When AcTa$_{2}$O$_{6}$ [P4/mmm] (start: r²SCAN) is calculated with G0W0 from r2SCAN, the hot-electron lifetime at 2 eV (G0W0) is 1.1 fs, the inelastic mean free path (IMFP) of 2 eV electrons from G₀W₀ is 0.4 nm and the inelastic mean free path (IMFP) of 5 eV electrons from G₀W₀ is 0.6 nm. When Li$_{2}$Zr$_{3}$N$_{4}$ [R$\bar{3}$m] is calculated with DFT-r2SCAN, the crystal density is 5.88 g/cm^3, the energy above the convex hull of competing phases is 177 meV/atom, the cohesive energy (E$_{coh}$) is 5.80 eV per atom and the total DOS at the Fermi energy is 0.15 per eV per atom.